DFT results

compound	system	functional	remark	height h of B above the top atoms of the bare surface [angstrom]	d_min(B–Ir) [angstrom]	B Bader charge [e]
atomic B on the Ir(100) surface	1.7 B atoms/nm², most stable site	rev-vdW-DF2	the real surface reconstructs, unlike this one	0.75	2.10	0.23